Simulation summary

Formula	Space group	System	Functional	Remark	Result
SrMgSn	Pnma	inner-shell 2p3/2 electrons of Mg atoms	HSE06	The crystal has few states at the Fermi level, so the lifted electron may raise that level in the supercell, and the energy with it. In r2SCAN such crystals' lines lay up to 0.8 eV above those with the electron taken out	binding energy with respect to EF 50.40 eV
BaSr3Zr4O12	Pm	-	r2SCAN	signs depend on the cell's orientation	d31 -1.9 pC/N; d32 0.0 pC/N; d33 1.9 pC/N; d35 -0.4 pC/N
MgZn2Te3	Cc	-	r²SCAN and r²SCAN+rVV10	-	total (electronic + ionic) dielectric constant 9.2
Cu2MgRh4S8	R-3m	-	HSE06 with spin–orbit coupling	-	ratio of a-axis electrical conductivity to relaxation time at 600 K without doping 0.0017 ×10¹⁸ per Ω m s; ratio of a-axis electrical conductivity to relaxation time at 900 K without doping 0.063 ×10¹⁸ per Ω m s; intrinsic c-axis conductivity normalised by the relaxation time τ at 600 K 0.0022 ×10¹⁸ per Ω m s; intrinsic c-axis conductivity normalised by the relaxation time τ at 900 K 0.083 ×10¹⁸ per Ω m s